H interstitial in amorphous InGaZnO₄ (cooling rate 270 K/ps) was studied in HISS + transition-state theory with r²SCAN prefactors (remark: a learned potential made the glass; the activation energy is too high, to judge by measurements), where its standard deviation over samples of the activation energy of the defect's diffusivity (charge +1, 100 to 400 °C) equals 0.24 eV.
interstitial hydrogen in amorphous indium zinc oxide (In:Zn = 5:1) was studied in HSE06 (relaxed in HSE06) + transition-state theory with r²SCAN prefactors (remark: a learned potential made the glass; the activation energy is too high, to judge by measurements; some of HISS's saddles weren't converged), where its standard deviation over samples of the activation energy of the defect's diffusivity (charge +1, 100 to 400 °C) equals 0.12 eV.
Within r²SCAN + transition-state theory, H_i defect in amorphous In-Ga-Zn oxide, cation ratio In:Ga:Zn = 2:1:1 (remark: a learned potential made the glass; the activation energy is too high, to judge by measurements) is found to have a standard deviation over samples of the activation energy of the defect's diffusivity (charge +1, 100 to 400 °C) of 0.17 eV.
Within HSE06 + transition-state theory with r²SCAN prefactors, H_i defect in amorphous In-Ga-Sn oxide, cation ratio In:Ga:Sn = 4:1:1 (remark: a learned potential made the glass; the activation energy is too high, to judge by measurements on In-Ga-Zn oxides) is found to have a standard deviation over samples of the activation energy of the defect's diffusivity (charge +1, 100 to 400 °C) of 0.16 eV.